Simulation summary

PET-OMat-S (machine-learned potential) gives the (100) surface of NbW3C4 (Imm2) (7.4 Å film) a surface energy of 3.34 J/m2. PET-OMat-S (machine-learned potential) predicts that the (001) surface of B20 NiSi (P2$_1$3) (film thickness 4.5 Å) has a surface energy of 0.93 J/m2. PBE gives the (010) surface of Pt2GeCO2 (Pc) (10.8 Å film) (remark: doubtful: it includes the strain energy of another functional's geometry) a surface energy of -0.13 J/m2. PBE gives the (11-20) surface of CuPt-ordered Ga$_{0.5}$Al$_{0.5}$As (film thickness 6.1 Å) a surface energy of 0.68 J/m2.